Simulation summary

We ran MACE-MPA-0 (machine-learned potential) on a sheet of SnPtSe2S2 and found that its E_mix (reference: SnPtSe₄ and SnPtS₄ sheets of the same type) is -15.09 meV/atom.